Computed values

At the DFT (PBE) level, the (100) surface of tungsten molybdenum nitride WMoN2 [Imm2] (slab thickness = 8.6 Å) shows a surface energy γ of 1.77 J/m^2.
At the DFT (r2SCAN) level, rhombohedral perovskite CsGeCl3(11-20) surface (slab thickness = 7.7 Å) shows a surface energy γ of 0.08 J/m^2.
At the DFT (LDA) level, CrGeTe2(001) surface [Pnnm] (slab thickness = 4.0 Å) shows a surface energy γ of 0.44 J/m^2.
At the DFT (PBEsol) level, the (11-20) surface of Y2PtPdBi2 [R3m] (9.4 Å film) shows a surface energy γ of 1.18 J/m^2.
According to r²SCAN+D3(BJ), the (11-20) surface of strontium nitride Sr2N [R-3m] (slab thickness = 9.5 Å) (remark: doubtful: it includes the strain energy of another functional's geometry) has a surface energy γ of 0.78 J/m^2.
At the MACE-MPA-0 (machine-learned potential) level, TiNbGe2Si2(100) surface [C2] (slab thickness = 8.5 Å) shows a surface energy γ of 1.66 J/m^2.
According to RPBE, HfPtS2Se2(110) surface [Imm2] (slab thickness = 10.6 Å) (remark: doubtful: it includes the strain energy of another functional's geometry) has a surface energy γ of 0.37 J/m^2.
According to DFT (PBEsol), the (11-20) surface of CeTiS2 [R-3m] (7.5 Å film) has a surface energy γ of 1.11 J/m^2.
At the PET-OMat-S (machine-learned potential) level, the (11-20) surface of strontium aluminum silicide SrAl2Si2 [P-3m1] (slab thickness = 8.4 Å) shows a surface energy γ of 0.73 J/m^2.
At the DFT (LDA) level, the (111) surface of Tl2WCl6 [Fm-3m] (17.4 Å film) (remark: doubtful: it includes the strain energy of another functional's geometry) shows a surface energy γ of 0.14 J/m^2.
According to PET-MAD-S 1.6 (machine-learned potential), the (010) surface of In2GaAsSb2 [Imm2] (8.6 Å film) has a surface energy γ of 0.39 J/m^2.
According to DFT (r2SCAN), the (110) surface of rock-salt PbSe [Fm-3m] (10.7 Å film) (remark: doubtful: it includes the strain energy of another functional's geometry) has a surface energy γ of 0.47 J/m^2.
According to DFT (PBEsol), the (100) surface of OsO2 [P42/mnm] (6.7 Å film) has a surface energy γ of 2.05 J/m^2.
At the DFT (r2SCAN) level, pyrite-type PtBi2(001) surface (slab thickness = 6.7 Å) (remark: doubtful: it includes the strain energy of another functional's geometry) shows a surface energy γ of 0.62 J/m^2.
According to r²SCAN+SOC, beta-Sn(100) surface (slab thickness = 11.6 Å) (remark: doubtful: it includes the strain energy of another functional's geometry) has a surface energy γ of 0.46 J/m^2. Experimentally, Sn (I41/amd) has a mean surface energy of 0.685 J/m² (solid-vapour, at the melting point).
According to PET-OMAD-S (machine-learned potential), the (11-20) surface of scandium aluminum nitride ScAlN2 [R3m] (slab thickness = 11.5 Å) has a surface energy γ of 1.45 J/m^2.
At the DFT (LDA) level, the (110) surface of Ni3Sn2Bi2 intermetallic [C2/m] (slab thickness = 7.7 Å) (remark: doubtful: it includes the strain energy of another functional's geometry) shows a surface energy γ of 1.15 J/m^2.
At the DFT (PBEsol) level, the (0001) surface of TiW4 [R-3m] (13.8 Å film) (remark: doubtful: it includes the strain energy of another functional's geometry) shows a surface energy γ of 3.54 J/m^2.
At the PET-MAD-S 1.6 (machine-learned potential) level, the (11-20) surface of Zn2STe [P3m1] (4.0 Å film) shows a surface energy γ of 0.24 J/m^2.
According to PET-OMat-S (machine-learned potential), FeB-type TiSi(010) surface [Pnma] (slab thickness = 7.2 Å) has a surface energy γ of 1.87 J/m^2.
According to DFT (r2SCAN), Al2PAs(11-20) surface [R3m] (slab thickness = 7.9 Å) (remark: doubtful: it includes the strain energy of another functional's geometry) has a surface energy γ of 0.93 J/m^2.
At the DFT (PBEsol) level, PtNiGeSi(010) surface [Pmn21] (slab thickness = 10.8 Å) shows a surface energy γ of 1.67 J/m^2.
At the DFT (PBE) level, the (100) surface of tantalum niobium phosphide TaNbP2 [Imm2] (slab thickness = 5.0 Å) (remark: doubtful: it includes the strain energy of another functional's geometry) shows a surface energy γ of 2.75 J/m^2.
According to PET-MAD-S 1.6 (machine-learned potential), alpha-AgGaO2(11-20) surface [R-3m] (slab thickness = 6.0 Å) has a surface energy γ of 1.02 J/m^2.